Mo(110) (clean surface), O atom (bonded to C, and to 2 Mo of the surface) of intact adsorbed butanal, coverage 0.89 per nm² | r2SCAN on r2SCAN+rVV10 geometries | ground-state Bader charge of O -1.13 e | q_Bader(O) with the core hole (hole charge included) -0.74 e | number of electrons gained by the adsorbate on core-hole formation from Bader analysis, which overestimates the charge transfer 0.65
InGaZnO4 (space group P2/m), Hf substituting for In neighboring a vacancy on the O sublattice (HfIn–VO), with its cations ordered, on the In site with 6 O neighbours at a mean 2.19 Å and the O site with 1 Ga + 3 In neighbours at a mean 2.15 Å, net spin 1 μB at charge +2 and 0 μB at charge +1, in a metastable form at charge +1 | DD-r2SCAN (remark: one charge is never the lowest (negative U); the pair isn't bound at some charges; such values missed their lab check) | vertical photoionization energy for electron emission from charge state +1 2.02 eV | vertical optical emission energy, defect to valence band, charge +1 before capture 2.07 eV
reaction Ru(CH3)Cp(CO)2* + H* → Ru(CH3)(CO)2* + CpH* on Ru(0001) | r2SCAN+rVV10//rev-vdW-DF2 (remark: this method puts whole depositions too far uphill) | reaction energy with each species adsorbed separately -0.33 eV
methylated a-SiO2 representing SiOCH, with surface densities of 2.8 nm⁻² for Si-CH3 and 1.4 nm⁻² for OH, reaction Ru(tmm)(CO)3 → Ru(tmm)(CO)2* + CO (Ru(tmm)(CO)3 = tricarbonyl(trimethylenemethane)ruthenium) at a full inhibitor layer of butylphosphonic acid (bound by BuPO3H2 + OH* → PC4H10O3* + H2O; 0.7 per nm²), 1.45 nm² cell, gas at 10 Pa | transition-state theory on ωB97M-V//r2SCAN+rVV10 (remark: not checked against measurements; one patch of a glass that a learned potential made; the slab may have a lower form; with estimated vibrations) | Arrhenius activation energy of the reaction from the adsorbed state at 250 °C 1.62 eV | lg(k/s⁻¹) for the reaction starting from the adsorbed state, 250 °C -2.5 | log10 of the reverse rate constant in s⁻¹ at 250 °C 11.1 | Arrhenius-form activation energy for release of the gaseous product from the surface at 250 °C 0.17 eV | lg(k_des/s⁻¹) for gaseous product desorption, T = 250 °C 12.4 | log10 of the probability of reaction per gas-surface collision at 250 °C -14.9
BuNH2 adsorbed on Si(100)-(2×1), with one OH and one H on each dimer, and every OH on the same side of the row, coverage 0.85 per nm², intact | r2SCAN+rVV10 | Bader charge on the adsorbate (net, positive for electron loss) 0.07 e | vacuum energy level shift on adsorption -0.15 eV
monoclinic HfO2, Ag in an interstitial position (Ag_i), net spin 0 μB at charge +1 and 1 μB at charge 0 | HISS (remark: one charge is never the lowest (negative U); such values missed their lab check) | relaxation energy in charge state +1, from the equilibrium geometry of charge state 0 1.17 eV | Huang–Rhys factor in charge state +1, starting from the geometry of charge state 0 31 | effective harmonic phonon energy of the q = +1 potential energy curve in the +1/0 configuration coordinate diagram 32 meV | effective harmonic phonon energy of the q = 0 potential energy curve in the +1/0 configuration coordinate diagram 30 meV
dissociation of adsorbed TiI2 into adsorbed TiI and I on the N/Ti-terminated TiN(100) surface | RPBE//rev-vdW-DF2 (remark: the saddle has no imaginary mode on a rigid slab) | activation energy from the adsorbed reactant 1.33 eV
single interstitial Na atom in a-MgAl2O4, Fermi level at mid-gap | HSE06 on r2SCAN geometries (remark: not checked against measurements; a learned potential made the glass) | most stable charge state 1 e